Simulation summary

Compound & Space group & Case & Method & Remark & Result & lab value \\
\hline
TaV$_2$N$_3$ & P31m & - & HSE06 & - & enthalpy of formation -0.81 eV per atom & - \\
Ti$_3$C$_2$N & P$\bar{3}$m1 & uniaxial strain ε = +2.4% along [1$\bar{1}$00] & LDA & - & calculated bandgap energy 0.00 eV & - \\
WSSe & R3m & +1.5% biaxial strain in the (0001) plane & LDA & - & E(ε) − E(0) 6.696 meV atom⁻¹; average in-plane stress (σ$_{xx}$ + σ$_{yy}$)/2 (tensile > 0) 3.969 GPa & - \\
Cs4ZnP2 & R-3m & - & MACE-MPA-0+D3(BJ) (machine-learned potential) & - & volume per atom 40.6 Å3/atom & - \\
LaCN$_2$I & P2$_1$/m & - & PET-OMAD-S (machine-learned potential) & without LO-TO splitting & top zone-centre optical mode 1972 cm-1 & - \\
AgSnSb & F$\bar{4}$3m & - & PET-OMAD-S (machine-learned potential) & - & enthalpy of formation 0.06 eV per atom & - \\
ordered Ba$_{1.5}$Ca$_{0.5}$Mg & P4/mmm & - & r²SCAN & - & volume per atom 46.3 Å3/atom & - \\
BaSrLaNbO$_6$ & Cm & - & rev-vdW-DF2 & - & volume per atom 15.6 Å3/atom & - \\
ordered WSi$_{0.75}$Ge$_{1.25}$ & Imm2 & - & PET-OMAD-S (machine-learned potential) & - & enthalpy of formation -0.17 eV per atom & - \\
SrAg$_2$O$_2$ & I4$_1$/amd & - & BEEF-vdW & - & lowest Γ-point phonon frequency excluding acoustic modes (imaginary reported as negative) -65.13 cm-1 & - \\
NbCu$_2$Zn$_3$ & P4/mmm & - & AM05 & - & volume per atom 13.4 Å3/atom & - \\
SrPtAs & P6$_3$/mmc & - & HSE06 & doubtful: it includes the strain energy of another functional's geometry & enthalpy of formation -1.14 eV per atom & - \\
ScCoFeGe$_2$ & I$\bar{4}$m2 & - & LDA & - & N(E) within ~0.2 eV of E$_F$ 0.611 states/eV per atom; Voigt–Reuss–Hill shear modulus 72.66 GPa; polycrystalline Young's modulus (Hill) 189.5 GPa; stiffness matrix element C11 237.1 GPa; stiffness matrix element C12 119.7 GPa; stiffness matrix element C13 118.7 GPa & - \\
SnSi3 & R-3m & - & r2SCAN+rVV10 & - & volume per atom 23.4 Å3/atom & - \\
BaBe$_2$N$_2$ & I4/mcm & - & r²SCAN & - & calculated bandgap energy 1.60 eV & - \\
La$_3$CaAu & Pm$\bar{3}$m & - & MACE-MPA-0 (machine-learned potential) & - & lowest Γ-point phonon frequency excluding acoustic modes (imaginary reported as negative) 20.23 cm-1 & - \\
CoCu$_8$ & I4/mmm & - & PBEsol & - & lowest Γ-point phonon frequency excluding acoustic modes (imaginary reported as negative) 153.8 cm-1 & - \\
CuAgB$_2$S$_2$Se$_2$ & C2 & biaxially strained by +1.6% in the (010) plane & r²SCAN & - & lowest Γ-point phonon frequency excluding acoustic modes (imaginary reported as negative) 37.94 cm-1; direction-averaged optical dielectric constant 8.010; n$_∞$ (orientational average) 2.830 & - \\
In$_3$Ga$_2$P$_3$Sb$_2$ & R3m & - & HSE06 & - & enthalpy of formation -0.21 eV per atom & - \\
SbN$_2$SeS & C2/m & - & SCAN+rVV10 & - & volume per atom 23.7 Å3/atom & - \\
CaHOF & R3m & biaxially strained by +1.6% in the (0001) plane, cell otherwise fixed & vdW-DF3-opt2 & without LO-TO splitting & top zone-centre optical mode 3490 cm-1 & - \\
MnIrBr6 & R-3 & - & MS1 & - & net spin moment 0.00 μB per atom & - \\
Sc2S3 & R-3c & - & r2SCAN+rVV10 & - & calculated minimum direct band gap 2.048 eV & Sc2S3 (Fddd): band gap 2.8 eV \\
Nb$_5$VN$_3$ & Cm & - & PBEsol+DMFT & - & maximum long-time d-shell magnetic moment in the paramagnetic phase 0.281 μ_B; max. instantaneous d moment 1.860 μ_B; QP mass enhancement 1.196 & - \\